DFT results

According to DFT (r2SCAN), amorphous Si74Zr18B8 oxide (remark: a learned potential made the glass) has a DC dielectric constant of 5.211.
According to DFT (r2SCAN), amorphous 61.1HfO2–20.1Ta2O5–15.3Al2O3–3.5Sc2O3 (mol%) (remark: a learned potential made the glass) has a DC dielectric constant of 17.353.
At the DFT (r2SCAN) level, amorphous Si0.88Al0.12O0.368N1.048 (remark: a learned potential made the glass) shows a DC dielectric constant of 7.941.
At the DFT (r2SCAN) level, amorphous As27S39Se34 (remark: a learned potential made the glass) shows a DC dielectric constant of 10.081.
According to DFT (r2SCAN), amorphous 33.3Al2O3–66.7SiO2 (mol%) (remark: a learned potential made the glass) has a DC dielectric constant of 5.721.
At the DFT (r2SCAN) level, amorphous Al70Mg30 oxynitride with 9% N (remark: a learned potential made the glass) shows a DC dielectric constant of 8.841.
At the DFT (r2SCAN) level, amorphous Si39H35C26 at 1.929 g/cm³ (remark: a learned potential made the glass) shows a DC dielectric constant of 7.190.
According to DFT (r2SCAN), amorphous 65.6SnO2–16.9GeO2–5.8In2O3–11.6ZnO (mol%) (remark: a learned potential made the glass) has a DC dielectric constant of 13.750.
At the DFT (r2SCAN) level, amorphous As22Sb21Ge20Te37 (remark: a learned potential made the glass) shows a DC dielectric constant of 31.269.
According to DFT (r2SCAN), amorphous 49.3In2O3–50.7ZnO (mol%) (remark: a learned potential made the glass) has a DC dielectric constant of 15.461.
According to DFT (r2SCAN), amorphous Sb32As28S40 (remark: a learned potential made the glass) has a DC dielectric constant of 18.957.
According to DFT (r2SCAN), amorphous Ge17In12Se71 (remark: a learned potential made the glass) has a DC dielectric constant of 11.242.